First-principles data

Calculations on Co4AgFe [Pmm2, orthorhombic] with EAM (force field) yield a volume of 12.4 A^3/atom. With SevenNet-l3i5 (machine-learned potential), we obtain for CsRb3Cd4O2Te4 [P1, triclinic] an incompressibility of 17 GPa. With HSE, we obtain for CsCl-type RhIn [Pm-3m] (-1.5% biaxial strain in the (001) plane) an electronic density of states near the Fermi level (within about 0.2 eV) of 0.254 states/eV per atom and a Fermi velocity averaged over the Fermi surface of 8.849 10⁵ m/s. Calculations on lithium nitridoferrate(II) [Immm, orthorhombic] with GGA-PBEsol (remark: doubtful: this method may have relaxed the cell to another structure than the given one) yield a net spin moment of 0.18 μB/atom. With LDA, we obtain for CO2-III [Cmce] a calculated E_gap of 6.35 eV. Calculations on CaMnO2 [P4/mmm, tetragonal] with optB88-vdW (remark: not the ground state) yield an electronic density of states near the Fermi level (within about 0.2 eV) of 0.334 states/eV per atom, a Fermi velocity averaged over the Fermi surface of 2.805 10⁵ m/s, a spin polarization P close to the Fermi level of -43.40 % and a maximum local spin moment of 3.129 μ_B. With r²SCAN, we obtain for Pb4HgTe5 [I4/mmm, tetragonal] an electronic density of states near the Fermi level (within about 0.2 eV) of 0.141 states/eV per atom. Calculations on Ti4AlN3 MAX phase (+2% biaxial strain in the (10-10) plane) with HSE12s yield a total energy per atom referenced to zero strain of 12.32 meV per atom and an average in-plane normal stress (+ tensile, − compressive) of 9.125 GPa. Calculations on W2MoSiC4 [P3m1, trigonal] (P3m1 order with 20% unlike pairs) with OFR2 yield an electronic density of states near the Fermi level (within about 0.4 eV) of 0.514 states/eV per atom. Calculations on CsUTiTe5 [Pmma, orthorhombic] (+1.6% biaxial strain in the (001) plane) with GGA-PBEsol yield a d_max from Ti to its first coordination shell of 3.082 Å and a strain perpendicular to the (001) plane of -0.721 %. Calculations on Au8Zn2Cd [C2/m, monoclinic] with MACE-MPA-0 (machine-learned potential) yield a volume of 17.7 A^3/atom. With rev-vdW-DF2, we obtain for tungsten telluride [P-6m2, hexagonal] (-1.5% biaxial strain in the (0001) plane) an electron effective mass m* of 0.42 mₑ. Calculations on Zr5Si4 [R-3m, rhombohedral] (+2.25% biaxial strain in the (0001) plane) with r²SCAN (remark: doubtful) yield a total energy per atom referenced to zero strain of 6.331 meV per atom. With HSE, we obtain for DyFe3B2 [P6/mmm] (+6.75% shear strain between [11-20] and [0001]) (remark: doubtful: a reported test of magnetic order or of stability may not show what is said of it) a net spin moment of 1.90 μB/atom. With RPA@r²SCAN, we obtain for ScGaAl2N4 [Pm] (Pm order with 62% unlike pairs) an energy relative to the Pm ordering with 46% unlike pairs of -15.99 meV per atom. Calculations on BeHgZn2Se4 [R3m] with GGA-PBEsol yield an incompressibility of 62 GPa. Calculations on SrMgAg5 [I-4m2] (+0.5% biaxial strain in the (001) plane) with r²SCAN-L yield an electronic density of states near the Fermi level (within about 0.2 eV) of 0.381 states/eV per atom. Calculations on LiLa2FeO6 [R-3, rhombohedral] (-0.75% uniaxial strain along [0001]) with HSE (remark: not the ground state) yield a volume of 11.1 A^3/atom. Calculations on YSc2In2N5 [C2/m, monoclinic] with r²SCAN yield a ΔEf of -1.24 eV atom⁻¹. With MACE-MPA-0 (machine-learned potential), we obtain for Nb2Re7 [P-3m1, trigonal] a volume of 15.6 A^3/atom. With MACE-MPA-0 (machine-learned potential), we obtain for NaSrHfNbO6 [P4_2/mmc, tetragonal] a ΔEf of -3.04 eV atom⁻¹. With r²SCAN+rVV10, we obtain for α-tetrathiafulvalene (C6H4S4) a hole effective mass (harmonic mean over directions) of 2.043 mₑ. Calculations on MoSi2-type Au2Al [I4/mmm] with LDA yield a calculated E_gap of 0.00 eV. In the lab, Au2Al (phase not stated) shows a band gap of 0 eV (metallic, no gap). With r²SCAN, we obtain for NbMnNi2 [I4/mmm, tetragonal] (on the lattice of MoMnNi2) an electronic density of states near the Fermi level (within about 0.2 eV) of 0.592 states/eV per atom, a Fermi velocity averaged over the Fermi surface of 4.194 10⁵ m/s, a spin polarization P close to the Fermi level of -49.64 %, a G_VRH of 90.64 GPa, a modulus of elasticity (Hill average) of 238.7 GPa and a C11 of 266.6 GPa. With LDA (VWN), we obtain for Re7Fe [Fm-3m, cubic] a calculated E_gap of 0.00 eV. With DD-r²SCANH, we obtain for RbYIn2Br6 [R3, rhombohedral] (on the lattice of RbYIn2Cl6) a calculated Eg (direct) of 4.622 eV. Calculations on Pb2SnSi3C6 [P1, triclinic] with HSEsol yield a volume of 13.5 A^3/atom. With GGA-PBEsol, we obtain for AgBSe2 [I-42d] a lowest ω_opt(Γ) (< 0 if imaginary) of 22.13 1/cm, a mean clamped-ion dielectric constant of 9.375 and a n∞ (orientational average) of 3.062. Calculations on gamma-tellurium dioxide (+2.25% shear strain between [010] and [100]) with HSE yield an electron effective mass m* of 0.70 mₑ. Calculations on Ti4Ag3 [I4/mmm] with WC yield a calculated E_gap of 0.00 eV. With GGA-PBEsol, we obtain for CrGaB2O6 [R-3, rhombohedral] (+1.5% uniaxial strain along [0001]) a maximum local spin moment of 2.809 μ_B, a magnetocrystalline anisotropy per atom (positive favours an easy axis over an easy plane) of -0.009 meV per atom, an E_MCA/V (easy axis positive) of -0.164 MJ/m³, a M_orb for the most magnetic atomic species of -0.031 μ_B, a total energy per atom referenced to zero strain of 1.228 meV per atom and a uniaxial normal stress (compression negative) of 3.195 GPa. With HSE, we obtain for Ru2MoAl7Co [Cm] a ΔEf of -0.54 eV atom⁻¹.